GdNbO3 (P21, #4) by r²SCAN => largest atomic moment 6.84 μB, magnetisation 0.00 T, lead of parallel spins over the best other order -4.2 meV per magnetic atom
W2IrB2 (Immm, #71) by r2SCAN+rVV10 => net magnetic moment 0.00 μB/atom